At the r2SCAN + T-matrix and Boltzmann transport level, nickel on the gallium site in zinc-blende GaAs (F4̄3m) (1 × 10^20 defects per cm^3, each with charge -1 and 2 unpaired electrons, no phonon scattering by free carriers) (remark: this method missed its lab check on dopants that give free carriers; the defect's scattering is probably a little low; leaves out scattering by the defect's spin or reorientation) shows a mode-averaged phonon-defect scattering rate at 0.5 THz with only the interatomic force constants (IFCs) perturbed of 0.26 ns⁻¹, a mode-averaged phonon-defect scattering rate at 1 THz with only the interatomic force constants (IFCs) perturbed of 11 ns⁻¹, a mode-averaged phonon-defect scattering rate at 1.5 THz with only the interatomic force constants (IFCs) perturbed of 170 ns⁻¹, a mode-averaged phonon-defect scattering rate at 2 THz with only the interatomic force constants (IFCs) perturbed of 43 ns⁻¹, a mode-averaged phonon-defect scattering rate at 3 THz with only the interatomic force constants (IFCs) perturbed of 30 ns⁻¹ and a mode-averaged phonon-defect scattering rate at 4 THz with only the interatomic force constants (IFCs) perturbed of 7.6 ns⁻¹.
According to r2SCAN + T-matrix and Boltzmann transport, titanium on the indium site in bixbyite In₂O₃ (Ia3̄) (In position of site symmetry C2, defect charge +1, defect density 1E20/cm³, electron-phonon scattering not included) (remark: this method missed its lab check on dopants that give free carriers; the defect's scattering is probably a little low) has a mode-averaged phonon-defect scattering rate at 0.5 THz with only the interatomic force constants (IFCs) perturbed of 0.0081 ns⁻¹, a mode-averaged phonon-defect scattering rate at 1 THz with only the interatomic force constants (IFCs) perturbed of 0.15 ns⁻¹, a mode-averaged phonon-defect scattering rate at 1.5 THz with only the interatomic force constants (IFCs) perturbed of 0.82 ns⁻¹, a mode-averaged phonon-defect scattering rate at 2 THz with only the interatomic force constants (IFCs) perturbed of 3.1 ns⁻¹, a mode-averaged phonon-defect scattering rate at 3 THz with only the interatomic force constants (IFCs) perturbed of 19 ns⁻¹ and a mode-averaged phonon-defect scattering rate at 4 THz with only the interatomic force constants (IFCs) perturbed of 29 ns⁻¹.
At the HSE06 (partly with r2SCAN force constants) + T-matrix and Boltzmann transport level, titanium on the aluminum site in wurtzite AlN (P6₃mc) (neutral charge state, 1 unpaired electron, defect concentration 1 × 10²⁰ cm⁻³) (remark: the same calculation in r2SCAN missed its lab check; leaves out scattering by the defect's spin or reorientation) shows a mode-averaged phonon-defect scattering rate at 2 THz with only the interatomic force constants (IFCs) perturbed of 0.40 ns⁻¹, a mode-averaged phonon-defect scattering rate at 3 THz with only the interatomic force constants (IFCs) perturbed of 2.2 ns⁻¹, a mode-averaged phonon-defect scattering rate at 4 THz with only the interatomic force constants (IFCs) perturbed of 9.1 ns⁻¹, a mode-averaged phonon-defect scattering rate at 6 THz with only the interatomic force constants (IFCs) perturbed of 100 ns⁻¹, a mode-averaged phonon-defect scattering rate at 8 THz with only the interatomic force constants (IFCs) perturbed of 64 ns⁻¹ and a mode-averaged phonon-defect scattering rate at 12 THz with only the interatomic force constants (IFCs) perturbed of 24 ns⁻¹.
At the r2SCAN + T-matrix and Boltzmann transport level, titanium on the gallium site in Ga1 In1 O4 Zn1 (R3m) (modeled as ordered, q = +1 defects at 1E20/cm³, no phonon scattering by electrons or holes) (remark: this method missed its lab check on dopants that give free carriers; the defect's scattering is probably a little low; the real, disordered material conducts heat much less well) shows a mode-averaged phonon-defect scattering rate at 0.5 THz with only the interatomic force constants (IFCs) perturbed of 0.0038 ns⁻¹, a mode-averaged phonon-defect scattering rate at 1 THz with only the interatomic force constants (IFCs) perturbed of 0.055 ns⁻¹, a mode-averaged phonon-defect scattering rate at 1.5 THz with only the interatomic force constants (IFCs) perturbed of 0.26 ns⁻¹, a mode-averaged phonon-defect scattering rate at 2 THz with only the interatomic force constants (IFCs) perturbed of 0.88 ns⁻¹, a mode-averaged phonon-defect scattering rate at 3 THz with only the interatomic force constants (IFCs) perturbed of 25 ns⁻¹ and a mode-averaged phonon-defect scattering rate at 4 THz with only the interatomic force constants (IFCs) perturbed of 17 ns⁻¹.
According to r2SCAN + T-matrix and Boltzmann transport, Sb on C's site in 3C-SiC (F-43m) (charge +1, no free-carrier scattering, 1e20 defects/cm³) (remark: this method missed its lab check on dopants that give free carriers; the defect's scattering is probably a little low) has a mode-averaged phonon-defect scattering rate at 2 THz with only the interatomic force constants (IFCs) perturbed of 0.073 ns⁻¹, a mode-averaged phonon-defect scattering rate at 3 THz with only the interatomic force constants (IFCs) perturbed of 0.43 ns⁻¹, a mode-averaged phonon-defect scattering rate at 4 THz with only the interatomic force constants (IFCs) perturbed of 1.7 ns⁻¹, a mode-averaged phonon-defect scattering rate at 6 THz with only the interatomic force constants (IFCs) perturbed of 16 ns⁻¹, a mode-averaged phonon-defect scattering rate at 8 THz with only the interatomic force constants (IFCs) perturbed of 160 ns⁻¹ and a mode-averaged phonon-defect scattering rate at 12 THz with only the interatomic force constants (IFCs) perturbed of 91 ns⁻¹.
According to r2SCAN + T-matrix and Boltzmann transport, F on O's site in rutile GeO2 (P42/mnm) (charge +1, no free-carrier scattering, 1e20 defects/cm³) (remark: this method missed its lab check on dopants that give free carriers; the defect's scattering is probably a little low) has a mode-averaged phonon-defect scattering rate at 1.5 THz with only the interatomic force constants (IFCs) perturbed of 0.098 ns⁻¹, a mode-averaged phonon-defect scattering rate at 2 THz with only the interatomic force constants (IFCs) perturbed of 0.34 ns⁻¹, a mode-averaged phonon-defect scattering rate at 3 THz with only the interatomic force constants (IFCs) perturbed of 2.3 ns⁻¹, a mode-averaged phonon-defect scattering rate at 4 THz with only the interatomic force constants (IFCs) perturbed of 11 ns⁻¹, a mode-averaged phonon-defect scattering rate at 6 THz with only the interatomic force constants (IFCs) perturbed of 23 ns⁻¹ and a mode-averaged phonon-defect scattering rate at 8 THz with only the interatomic force constants (IFCs) perturbed of 33 ns⁻¹.
At the HSE06 (partly with r2SCAN force constants) + T-matrix and Boltzmann transport level, interstitial magnesium in diamond cubic Si (net charge +2 per defect, number density 1 x 10^20/cm^3, scattering by free charge carriers excluded) (remark: the same calculation in r2SCAN missed its lab check on dopants that give free carriers) shows a mode-averaged phonon-defect scattering rate at 1 THz with only the interatomic force constants (IFCs) perturbed of 0.011 ns⁻¹, a mode-averaged phonon-defect scattering rate at 1.5 THz with only the interatomic force constants (IFCs) perturbed of 0.064 ns⁻¹, a mode-averaged phonon-defect scattering rate at 2 THz with only the interatomic force constants (IFCs) perturbed of 0.24 ns⁻¹, a mode-averaged phonon-defect scattering rate at 3 THz with only the interatomic force constants (IFCs) perturbed of 2.5 ns⁻¹, a mode-averaged phonon-defect scattering rate at 4 THz with only the interatomic force constants (IFCs) perturbed of 32 ns⁻¹ and a mode-averaged phonon-defect scattering rate at 6 THz with only the interatomic force constants (IFCs) perturbed of 96 ns⁻¹.
According to r2SCAN + T-matrix and Boltzmann transport, antimony on the boron site in B1 N1 (F4̄3m) (with 1 × 10²⁰ cm⁻³ of charge-neutral defects) (remark: this method missed its lab check) has a mode-averaged phonon-defect scattering rate at 3 THz with only the interatomic force constants (IFCs) perturbed of 0.89 ns⁻¹, a mode-averaged phonon-defect scattering rate at 4 THz with only the interatomic force constants (IFCs) perturbed of 3.2 ns⁻¹, a mode-averaged phonon-defect scattering rate at 6 THz with only the interatomic force constants (IFCs) perturbed of 26 ns⁻¹, a mode-averaged phonon-defect scattering rate at 8 THz with only the interatomic force constants (IFCs) perturbed of 230 ns⁻¹, a mode-averaged phonon-defect scattering rate at 12 THz with only the interatomic force constants (IFCs) perturbed of 220 ns⁻¹ and a mode-averaged phonon-defect scattering rate at 16 THz with only the interatomic force constants (IFCs) perturbed of 180 ns⁻¹.
At the r2SCAN + T-matrix and Boltzmann transport level, gold on the gallium site in alpha-GaN (1 × 10^20 defects per cm^3, each with charge +1 and 3 unpaired electrons, no phonon scattering by free carriers) (remark: this method missed its lab check on dopants that give free carriers; the defect's scattering is probably a little low; leaves out scattering by the defect's spin or reorientation) shows a mode-averaged phonon-defect scattering rate at 1 THz with only the interatomic force constants (IFCs) perturbed of 0.052 ns⁻¹, a mode-averaged phonon-defect scattering rate at 1.5 THz with only the interatomic force constants (IFCs) perturbed of 0.32 ns⁻¹, a mode-averaged phonon-defect scattering rate at 2 THz with only the interatomic force constants (IFCs) perturbed of 1.4 ns⁻¹, a mode-averaged phonon-defect scattering rate at 3 THz with only the interatomic force constants (IFCs) perturbed of 33 ns⁻¹, a mode-averaged phonon-defect scattering rate at 4 THz with only the interatomic force constants (IFCs) perturbed of 82 ns⁻¹ and a mode-averaged phonon-defect scattering rate at 6 THz with only the interatomic force constants (IFCs) perturbed of 49 ns⁻¹.
According to r2SCAN + T-matrix and Boltzmann transport, antimony on the magnesium site in rock-salt MgO (net charge +3 per defect, number density 1 x 10^20/cm^3, scattering by free charge carriers excluded) (remark: this method missed its lab check on dopants that give free carriers; the defect's scattering is probably a little low) has a mode-averaged phonon-defect scattering rate at 2 THz with only the interatomic force constants (IFCs) perturbed of 0.60 ns⁻¹, a mode-averaged phonon-defect scattering rate at 3 THz with only the interatomic force constants (IFCs) perturbed of 2.6 ns⁻¹, a mode-averaged phonon-defect scattering rate at 4 THz with only the interatomic force constants (IFCs) perturbed of 6.1 ns⁻¹, a mode-averaged phonon-defect scattering rate at 6 THz with only the interatomic force constants (IFCs) perturbed of 49 ns⁻¹, a mode-averaged phonon-defect scattering rate at 8 THz with only the interatomic force constants (IFCs) perturbed of 140 ns⁻¹ and a mode-averaged phonon-defect scattering rate at 12 THz with only the interatomic force constants (IFCs) perturbed of 230 ns⁻¹.
According to HSE06 (partly with r2SCAN force constants) + T-matrix and Boltzmann transport, germanium on the antimony site in Al1 Sb1 (F4̄3m) (net charge -1 per defect, number density 1 x 10^20/cm^3, scattering by free charge carriers excluded) (remark: the same calculation in r2SCAN missed its lab check on dopants that give free carriers; the defect's scattering is probably a little low) has a mode-averaged phonon-defect scattering rate at 0.5 THz with only the interatomic force constants (IFCs) perturbed of 0.00078 ns⁻¹, a mode-averaged phonon-defect scattering rate at 1 THz with only the interatomic force constants (IFCs) perturbed of 0.021 ns⁻¹, a mode-averaged phonon-defect scattering rate at 1.5 THz with only the interatomic force constants (IFCs) perturbed of 0.41 ns⁻¹, a mode-averaged phonon-defect scattering rate at 2 THz with only the interatomic force constants (IFCs) perturbed of 2.8 ns⁻¹ and a mode-averaged phonon-defect scattering rate at 3 THz with only the interatomic force constants (IFCs) perturbed of 3.2 ns⁻¹.
At the HSE06 (partly with r2SCAN force constants) + T-matrix and Boltzmann transport level, boron on the phosphorus site in zinc-blende AlP (F4̄3m) (net charge -2 per defect, number density 1 x 10^20/cm^3, scattering by free charge carriers excluded) (remark: the same calculation in r2SCAN missed its lab check on dopants that give free carriers; the defect's scattering is probably a little low) shows a mode-averaged phonon-defect scattering rate at 1 THz with only the interatomic force constants (IFCs) perturbed of 0.010 ns⁻¹, a mode-averaged phonon-defect scattering rate at 1.5 THz with only the interatomic force constants (IFCs) perturbed of 0.074 ns⁻¹, a mode-averaged phonon-defect scattering rate at 2 THz with only the interatomic force constants (IFCs) perturbed of 0.27 ns⁻¹, a mode-averaged phonon-defect scattering rate at 3 THz with only the interatomic force constants (IFCs) perturbed of 2.3 ns⁻¹, a mode-averaged phonon-defect scattering rate at 4 THz with only the interatomic force constants (IFCs) perturbed of 13 ns⁻¹ and a mode-averaged phonon-defect scattering rate at 6 THz with only the interatomic force constants (IFCs) perturbed of 15 ns⁻¹.
According to HSE06 (partly with r2SCAN force constants) + T-matrix and Boltzmann transport, indium on the germanium site in zinc-blende GeSi (F4̄3m) (modeled as ordered, q = -1 defects at 1E20/cm³, no phonon scattering by electrons or holes) (remark: the same calculation in r2SCAN missed its lab check on dopants that give free carriers; the real, disordered material conducts heat much less well) has a mode-averaged phonon-defect scattering rate at 0.5 THz with only the interatomic force constants (IFCs) perturbed of 0.0038 ns⁻¹, a mode-averaged phonon-defect scattering rate at 1 THz with only the interatomic force constants (IFCs) perturbed of 0.059 ns⁻¹, a mode-averaged phonon-defect scattering rate at 1.5 THz with only the interatomic force constants (IFCs) perturbed of 0.34 ns⁻¹, a mode-averaged phonon-defect scattering rate at 2 THz with only the interatomic force constants (IFCs) perturbed of 1.9 ns⁻¹, a mode-averaged phonon-defect scattering rate at 3 THz with only the interatomic force constants (IFCs) perturbed of 55 ns⁻¹ and a mode-averaged phonon-defect scattering rate at 4 THz with only the interatomic force constants (IFCs) perturbed of 31 ns⁻¹.
At the PBEsol (partly with r2SCAN force constants) + T-matrix and Boltzmann transport level, tungsten on the hafnium site in m-HfO₂ (net charge +2 per defect, number density 1 x 10^20/cm^3, scattering by free charge carriers excluded) (remark: the same calculation in r2SCAN missed its lab check on dopants that give free carriers; the defect's scattering is probably a little low; the change in the bonds probably reaches beyond the atoms calculated; the host's anharmonic force constants fit less well than usual) shows a mode-averaged phonon-defect scattering rate at 1.5 THz with only the interatomic force constants (IFCs) perturbed of 0.87 ns⁻¹, a mode-averaged phonon-defect scattering rate at 2 THz with only the interatomic force constants (IFCs) perturbed of 3.4 ns⁻¹, a mode-averaged phonon-defect scattering rate at 3 THz with only the interatomic force constants (IFCs) perturbed of 21 ns⁻¹, a mode-averaged phonon-defect scattering rate at 4 THz with only the interatomic force constants (IFCs) perturbed of 36 ns⁻¹, a mode-averaged phonon-defect scattering rate at 6 THz with only the interatomic force constants (IFCs) perturbed of 51 ns⁻¹ and a mode-averaged phonon-defect scattering rate at 8 THz with only the interatomic force constants (IFCs) perturbed of 73 ns⁻¹.
At the r2SCAN + T-matrix and Boltzmann transport level, a substitutional palladium dopant in α-Ge (with 1 × 10²⁰ cm⁻³ of charge-neutral defects) (remark: this method missed its lab check; the change in the bonds probably reaches beyond the atoms calculated; rough, as its electronic state depends on the k-points; rough, as an atom is too loosely held to be harmonic; rough, as its distortion may be an artifact of one k-point) shows a mode-averaged phonon-defect scattering rate at 0.5 THz with only the interatomic force constants (IFCs) perturbed of 15 ns⁻¹, a mode-averaged phonon-defect scattering rate at 1 THz with only the interatomic force constants (IFCs) perturbed of 320 ns⁻¹, a mode-averaged phonon-defect scattering rate at 1.5 THz with only the interatomic force constants (IFCs) perturbed of 37 ns⁻¹, a mode-averaged phonon-defect scattering rate at 2 THz with only the interatomic force constants (IFCs) perturbed of 55 ns⁻¹, a mode-averaged phonon-defect scattering rate at 3 THz with only the interatomic force constants (IFCs) perturbed of 78 ns⁻¹ and a mode-averaged phonon-defect scattering rate at 4 THz with only the interatomic force constants (IFCs) perturbed of 15 ns⁻¹.
At the PBEsol (partly with r2SCAN force constants) + T-matrix and Boltzmann transport level, Ge on As's site in zinc-blende InAs (F-43m) (charge -1, no free-carrier scattering, 1e20 defects/cm³) (remark: the same calculation in r2SCAN missed its lab check on dopants that give free carriers; the defect's scattering is probably a little low; the change in the bonds probably reaches beyond the atoms calculated; the host's gap nearly or wholly closes in this functional) shows a mode-averaged phonon-defect scattering rate at 0.5 THz with only the interatomic force constants (IFCs) perturbed of 0.016 ns⁻¹, a mode-averaged phonon-defect scattering rate at 1 THz with only the interatomic force constants (IFCs) perturbed of 0.93 ns⁻¹, a mode-averaged phonon-defect scattering rate at 1.5 THz with only the interatomic force constants (IFCs) perturbed of 26 ns⁻¹ and a mode-averaged phonon-defect scattering rate at 2 THz with only the interatomic force constants (IFCs) perturbed of 18 ns⁻¹.